Computed values

At the PBEsol, for its lowest face level, CsIr4Ga4 (P4/mmm) shows a surface energy of 0.35 J/m² and a work function of 1.26 eV.

At the r2SCAN, for its lowest face level, W2ReSi6 (Fmmm) shows a surface energy of 1.63 J/m² and a work function of 5.10 eV.

At the r2SCAN+rVV10, for its lowest face level, La5Ni3Ga2Si3BrF (R3m) shows a surface energy of 0.36 J/m² and a work function of 3.53 eV.

At the r2SCAN, for its lowest face level, Ca5Ir2ICl (I4/mcm) shows a surface energy of 0.23 J/m² and a work function of 3.53 eV.